Calculated properties

Calculations on Heusler MgNi<sub>2</sub>In (-1.5% biaxial strain in the (001) plane) with PBEsol yield a density of states at the Fermi level of 0.610 states/eV per atom and a mean Fermi velocity of 5.791 10⁵ m/s. Calculations on Ba<sub>2</sub>AsVO<sub>6</sub> (space group Amm2, no. 38) with PBE yield a density of states at the Fermi level of 0.267 states/eV per atom and a spin polarisation near the Fermi level of 84.87 %. With PBE, we obtain for Ta2MoHg (space group Fm-3m) (at 4 GPa) (remark: doubtful) a density of states at the Fermi level of 0.236 states/eV per atom and a mean Fermi velocity of 2.371 10⁵ m/s. Calculations on 1T-platinum diselenide with PBE+D3(BJ) yield a density of states at the Fermi level of 0.267 states/eV per atom. With PBE, we obtain for Ni<sub>4</sub>SiGe<sub>3</sub> (space group R3, no. 146) a density of states at the Fermi level of 0.323 states/eV per atom. With PBEsol, we obtain for RuIrGa<sub>2</sub> (space group P4/mmm, no. 123) a density of states at the Fermi level of 0.357 states/eV per atom and a mean Fermi velocity of 6.426 10⁵ m/s. Calculations on tungsten (space group Im-3m, no. 229) with PBEsol yield a density of states at the Fermi level of 0.431 states/eV per atom. Calculations on B1 vanadium carbide with PBE yield a density of states at the Fermi level of 0.568 states/eV per atom and a mean Fermi velocity of 4.658 10⁵ m/s. Calculations on PbSi<sub>2</sub> (space group C2/m, no. 12) with rSCAN yield a density of states at the Fermi level of 0.041 states/eV per atom. Calculations on Cs<sub>2</sub>AuSbCl<sub>6</sub> (space group P4/mmm, no. 123) with r²SCAN (remark: doubtful) yield a density of states at the Fermi level of 0.179 states/eV per atom. Calculations on lanthanum hexaboride (space group Pm-3m, no. 221) with PBEsol yield a density of states at the Fermi level of 0.132 states/eV per atom. Calculations on ZnSiPBi (space group R3m, no. 160) with PBEsol+D3(BJ) (remark: doubtful: the k-mesh, or the interpolation on it, may be too coarse) yield a density of states at the Fermi level of 0.661 states/eV per atom and a mean Fermi velocity of 5.157 10⁵ m/s. Calculations on VNbN2 (space group P-6m2) (+2% biaxial strain in the (11-20) plane) with PBEsol yield a density of states at the Fermi level of 0.298 states/eV per atom and a mean Fermi velocity of 3.052 10⁵ m/s. With PBEsol, we obtain for MoIrO<sub>6</sub> (space group P4/mmm, no. 123) a density of states at the Fermi level of 0.361 states/eV per atom. Calculations on Al2PBi (space group R-3m) (on the lattice of Al2PSb) with r²SCAN yield a density of states at the Fermi level of 0.356 states/eV per atom and a mean Fermi velocity of 9.807 10⁵ m/s. Calculations on CdZnO2 (space group P4/mmm) with LDA yield a density of states at the Fermi level of 0.098 states/eV per atom. Calculations on LaYPt4Ga4 (space group P4mm) (+1% biaxial strain in the (001) plane) with PBEsol (remark: doubtful) yield a density of states at the Fermi level of 0.667 states/eV per atom. With PBE, we obtain for Ni<sub>2</sub>GeSi (space group P2<sub>1</sub>/m, no. 11) a density of states at the Fermi level of 0.269 states/eV per atom. Calculations on CuZnSn<sub>2</sub>O<sub>6</sub> (space group R3, no. 146) (at 16 GPa) with r²SCAN yield a density of states at the Fermi level of 0.477 states/eV per atom, a spin polarisation near the Fermi level of -100 % and a largest spin moment on one atom of 0.691 μB. With PBE, we obtain for Cu<sub>7</sub>Zn (space group P2/m, no. 10) (+1.6% biaxial strain in the (001) plane, other dimensions held) a density of states at the Fermi level of 0.285 states/eV per atom, an energy relative to the unstrained cell of 5.357 meV/atom and a mean in-plane stress, positive in tension of 4.514 GPa. With LDA, we obtain for Bi<sub>2</sub>SbTe<sub>3</sub> (space group P-3m1, no. 164) a density of states at the Fermi level of 0.551 states/eV per atom. Calculations on Ag2Ga (space group P-62m) (at 3 GPa) with PBE+D3(BJ) (remark: doubtful) yield a density of states at the Fermi level of 0.335 states/eV per atom. Calculations on Mo2IrCu (space group Pmm2) (at 8 GPa) with LAK yield a density of states at the Fermi level of 0.621 states/eV per atom and a mean Fermi velocity of 4.454 10⁵ m/s. With optB86b-vdW, we obtain for Nb3CrN4 (space group Imm2) a density of states at the Fermi level of 0.377 states/eV per atom. With PBE, we obtain for PtPdCo<sub>2</sub>Si<sub>4</sub> (space group Pm, no. 6) (-1% uniaxial strain along [010]) a density of states at the Fermi level of 0.266 states/eV per atom, an energy relative to the unstrained cell of 0.522 meV/atom and a uniaxial stress, positive in tension of -1.106 GPa. With PBE+D3(BJ), we obtain for VMoSe<sub>3</sub>S (space group P3m1, no. 156) a density of states at the Fermi level of 0.222 states/eV per atom, a spin polarisation near the Fermi level of -32.27 % and a largest spin moment on one atom of 0.759 μB. Calculations on SiTi (space group Fm-3m, no. 225) (-0.5% biaxial strain in the (001) plane) with LDA yield a density of states at the Fermi level of 0.271 states/eV per atom, a mean Fermi velocity of 3.492 10⁵ m/s, an energy relative to the unstrained cell of 0.797 meV/atom and a mean in-plane stress, positive in tension of -1.685 GPa. With LDA (VWN), we obtain for chromium(II) bromide (space group P-3m1, no. 164) a density of states at the Fermi level of 1.417 states/eV per atom, a mean Fermi velocity of 1.476 10⁵ m/s, a spin polarisation near the Fermi level of 100 % and a largest spin moment on one atom of 3.520 μB. Calculations on indium monoselenide (space group P6<sub>3</sub>/mmc, no. 194) with PBE+D3(BJ) yield a density of states at the Fermi level of 0.297 states/eV per atom, a mean Fermi velocity of 8.118 10⁵ m/s, a shear modulus (Hill average) of 26.72 GPa, a Young's modulus (Hill average) of 68.87 GPa and an energy relative to the R3m structure of 52.95 meV/atom. Calculations on strontium digallide (space group P6/mmm, no. 191) (on the lattice of CaGa2) with PBEsol yield a density of states at the Fermi level of 0.475 states/eV per atom and a mean Fermi velocity of 6.421 10⁵ m/s. Calculations on Ge<sub>3</sub>C (space group R3m, no. 160) (at 8 GPa) with LDA yield a density of states at the Fermi level of 0.163 states/eV per atom and a mean Fermi velocity of 5.668 10⁵ m/s. Calculations on niobium (space group Im-3m, no. 229) with revPBE yield a density of states at the Fermi level of 1.561 states/eV per atom and a mean Fermi velocity of 5.679 10⁵ m/s.